Simulation summary

According to LDA, anatase TiO2 co-doped with 4 Mg and 8 Ta on Ti sites per 12 formula units (lowest-energy arrangement identified, zero stress, space group P-1, ideal anatase cell setting with a ≤ b) (remark: the same calculation in r2SCAN+rVV10 missed its lab check) has a c-axis soft-mode contribution normalized to the c-axis ionic dielectric constant of 0.39.

At the r2SCAN+rVV10 level, perovskite SrTiO3 containing 1 Sr vacancy and 2 interstitial H per 8 formula units (lowest in energy of the configurations tested, no applied stress, space group Pm, referred to pseudocubic axes a ≤ b ≤ c) (remark: this method missed its lab check; the cell is polar, so this may be a frozen ferroelectric's response; omits the quantum motion that keeps real SrTiO3 non-polar) shows a c-axis soft-mode contribution normalized to the c-axis ionic dielectric constant of 0.33.